DFT results

We ran DFT (r2SCAN) on the vacancy–Ca complex (V_O–Ca_Hf) in monoclinic HfO2 (space group P21/c) (charge state -2, at the O site coordinated by 3 Hf at 2.04–2.14 Å) (remark: such values missed their lab check) and found that its initial-state chemical shift of the oxygen 1s binding energy for one atom 2.3 Å from the centre of the defect, referenced to the perfect lattice is -0.82 eV, its initial-state chemical shift of the oxygen 1s binding energy for one atom 2.4 Å from the centre of the defect, referenced to the perfect lattice is -1.05 eV, its initial-state chemical shift of the oxygen 1s binding energy for one atom 2.5 Å from the centre of the defect, referenced to the perfect lattice is -0.81 eV, its initial-state chemical shift of the oxygen 1s binding energy for one atom 2.6 Å from the centre of the defect, referenced to the perfect lattice is -0.68 eV, its initial-state chemical shift of the oxygen 1s binding energy for one atom 2.9 Å from the centre of the defect, referenced to the perfect lattice is -0.19 eV and its initial-state E_B(defective) − E_B(pristine) for O 1s, averaged over 2 atoms 3.1 Å from the defect center is -0.26 eV.
When F on O's site next to Y on Zr's site in HfZrO4 (space group Pc) (polar orthorhombic phase, Hf and Zr in alternate (001) planes, charge 0, on the O site with 2 Zr at 2.04 to 2.16 Å and 1 Hf at 2.13 Å) is calculated with DFT (r2SCAN) (remark: such values missed their lab check), the initial-state chemical shift of the oxygen 1s binding energy for one atom 2.3 Å from the centre of the defect, referenced to the perfect lattice is -0.21 eV, the initial-state chemical shift of the oxygen 1s binding energy for one atom 2.4 Å from the centre of the defect, referenced to the perfect lattice is -0.14 eV, the initial-state chemical shift of the oxygen 1s binding energy for one atom 2.5 Å from the centre of the defect, referenced to the perfect lattice is -0.24 eV, the initial-state chemical shift of the oxygen 1s binding energy for one atom 2.7 Å from the centre of the defect, referenced to the perfect lattice is 0.09 eV, the initial-state chemical shift of the oxygen 1s binding energy for one atom 2.8 Å from the centre of the defect, referenced to the perfect lattice is -0.26 eV and the initial-state chemical shift of the oxygen 1s binding energy for one atom 2.9 Å from the centre of the defect, referenced to the perfect lattice is -0.28 eV.
We ran DFT (r2SCAN) on Ga on Zr's site next to Ti on Zr's site in monoclinic ZrO2 (space group P21/c) (charge -1) (remark: such values missed their lab check) and found that its oxygen 1s initial-state core-level shift (CLS) in binding energy with respect to the pristine crystal, for the one atom with the lower value among 2 inequivalent types 3.1 Å from the center of the defect is -0.41 eV, its initial-state ΔE_B(O 1s) w.r.t. perfect crystal (one atom at r = 3.1 Å from defect center, higher-valued of 2 site types at this r) is 0.18 eV, its oxygen 1s initial-state core-level shift (CLS) in binding energy with respect to the pristine crystal, for the one atom with the lower value among 2 inequivalent types 3.8 Å from the center of the defect is -0.18 eV, its initial-state ΔE_B(O 1s) w.r.t. perfect crystal (one atom at r = 3.8 Å from defect center, higher-valued of 2 site types at this r) is -0.05 eV, its initial-state chemical shift of the oxygen 1s binding energy for one atom 3.9 Å from the centre of the defect, referenced to the perfect lattice is -0.21 eV and its initial-state chemical shift of the oxygen 1s binding energy for one atom 4.4 Å from the centre of the defect, referenced to the perfect lattice is -0.69 eV.